Simulation summary

r²SCAN gives the (021) facet of CaBi2 (Cmcm) a surface energy σ of 0.43 J/m².

r²SCAN gives the (203) facet of Ce3ZrO8 (P4/mmm) a surface energy σ of 0.91 J/m².

r²SCAN predicts that the (001) facet of Ti2NbHg (P4/mmm) has a surface energy σ of 1.48 J/m².

r²SCAN gives the (10-1) facet of Ba2Cu2ThS5 (C2/m) a surface energy σ of 0.40 J/m².